1. GaAl3S6 (R3): PBE ε(0) 18.7